DFT results

* gas-phase dissociation TaMeCl2 → TaCl2 + CH3: r²SCAN-D4//ωB97X-D3(BJ) (remark: not checked against measurements; a ground state's spin is unsure) bond dissociation energy at 0 K 2.92 eV
* gas-phase Ge(SiH3)3 fragmentation yielding Ge(SiH3)2 and SiH3: ωB97M-V//ωB97X-D3(BJ) (remark: not checked against measurements) bond dissociation energy at 0 K 2.31 eV